DFT results

* Li₄CaB₁₀O₁₆(OH)₄ (No. 30), lithium on the calcium site, in the growth regime where the defect forms most readily: r2SCAN with HSE06 band edges (remark: further charges may be stable) formation energy at the VBM for charge state 0 1.33 eV, formation energy at the VBM for charge state -1 3.30 eV
* ZnGeAs₂ (No. 160), (10-11)-oriented surface, terminated by half a plane of Zn, with As beneath: r²SCAN WF 4.8 eV
* BaAl₂Si₃O₄N₄ (No. 36), (1 3 0)-oriented surface, AlON₂-terminated, with Si beneath, from the bulk band edges: HSE06 ionization potential 6.6 eV
* antifluorite Mg₂Ge, (1 1 0)-oriented surface, Mg₂Ge-terminated, with Mg₂Ge beneath, from the bulk band edges: r²SCAN ionization potential 4.0 eV